Q: What does r2SCAN give for TaRb3O4 (space group I-42m)?
A: The energy of formation is -2.4 eV per atom.

Task: estimate the r2SCAN result for AuNb4 (space group Fmmm).
Answer: shear modulus 43 GPa and Young's modulus 119 GPa

Q: What does r²SCAN+rVV10 give for InRhCa (space group Pnma)?
A: The shear modulus is 26 GPa and the Young's modulus is 71 GPa.

Task: estimate the r²SCAN+U result for V6Cu7O19 (space group P-1).
Answer: energy of formation -1.8 eV per atom

Task: estimate the r2SCAN result for Ag3YCl6 (space group R-3).
Answer: shear modulus 8 GPa and Young's modulus 22 GPa

Task: estimate the r2SCAN result for KGdMo2O8 (space group P-1) (remark: the magnetic order is undecided).
Answer: net moment 0.0 μB per atom

Task: estimate the r²SCAN+rVV10 result for BiAg2SbSe4 (space group I-4m2).
Answer: net moment 0.0 μB per atom

Task: estimate the r2SCAN result for barium metavanadate (BaV2O6) (space group C222).
Answer: density 3.92 g/cm³, energy above competing phases -13 meV/atom and cohesive energy 5.98 eV/atom

Task: estimate the the study of a defect (r²SCAN, against HSE06's band edges) result for Ag_i in delta-tungsten trioxide.
Answer: defect's formation energy in mid-gap, under the growth that favours it -0.23 eV and interstitial's formation energy in mid-gap, from its element -0.23 eV

Q: What does r²SCAN+rVV10 give for a (010) slab of Ti3CBi (space group Cmcm)?
A: The work function is 4.3 eV.

Task: estimate the r²SCAN+U result for MnLi2TeO6 (space group R3).
Answer: volume 9 Å³ per atom

Task: estimate the r²SCAN+rVV10 result for a (20-1) slab of ordered CuGaTe1.5Se0.5 (space group C2).
Answer: surface energy 0.6 J/m²

Q: What does HSE06 give for ZnAg2SiTe3S (space group Cm)?
A: The calculated band gap is 1.0 eV.

Task: estimate the derived from HSE06, and from the study of self-trapping (r²SCAN+rVV10, with the carrier's self-interaction removed), with any spin-orbit correction result for In4SeS5 (space group P3m1).
Answer: calculated band gap, with any spin-orbit shift, less the depth of the self-trapped hole's level 1.39 eV

Task: estimate the r2SCAN result for high-temperature barium germanate.
Answer: volume 17 Å³ per atom

Task: estimate the BEEF-vdW, on RPBE's structures result for a (2-10) slab of Pd13Li2 (space group P-1).
Answer: adsorption energy of H by BEEF-vdW -0.42 eV, adsorption energy of S by BEEF-vdW -1.75 eV and adsorption energy of H less that of S by BEEF-vdW 1.34 eV